When NaLi2Np3Se6 in C2/m is calculated with r2SCAN meta-GGA, the mean atomic volume is 26 Å3/atom.
When Cs3Ga2As3 in P21/m is calculated with r2SCAN+rVV10, the mean atomic volume is 32 Å3/atom.
We ran r2SCAN+U on Ca2CoIrO6 in P-1 and found that its mean atomic volume is 12 Å3/atom.
When Ac2MnSnO6 in C2/m is calculated with r2SCAN+U, the mean atomic volume is 14 Å3/atom.
When Ba2SrAu2 in P4/mbm is calculated with r2SCAN meta-GGA, the mean atomic volume is 36 Å3/atom.
When PaPu2F12 in C2/m is calculated with r2SCAN+U, the mean atomic volume is 15 Å3/atom.
We ran r2SCAN meta-GGA on Mn2Si in Immm and found that its mean atomic volume is 13 Å3/atom.
We ran r2SCAN meta-GGA on RaFe2OS2 in Pmmn and found that its mean atomic volume is 21 Å3/atom.